Calculated properties

MnNbO4 (manganese niobium oxide) [P2/c, monoclinic]; r2SCAN+U; ΔEf: -2.59 eV per atom
CaBeSbH [P3m1, trigonal]; r2SCAN; ΔEf: -0.67 eV per atom
Zr5Sb (zirconium antimonide) [C2/m, monoclinic]; r2SCAN; ΔEf: -0.29 eV per atom
Ca3Pa2ZrN6 (calcium protactinium zirconium nitride) [C2/m, monoclinic]; r2SCAN; ΔEf: -1.69 eV per atom